| crystal | space group | system | method | remark | result |
|---|---|---|---|---|---|
| DyAlO3 | Pnma | - | HSE06 | 4f levels left out | computed band gap 7.46 eV |
| Ag₂HgSnSe₂S₂ | C2, No. 5 | - | HSE06+D3 | - | net moment 0.00 μB per atom |
| Zr5CSb3 | P63/mcm | (11-20) surface | r2SCAN | - | surface energy 1.17 J/m² |
| In₃₁CrO₃₂ | I4mm, No. 107 | - | r2SCAN | - | density 5.92 g/cm³; energy above competing phases 22 meV/atom; cohesive energy 4.18 eV/atom |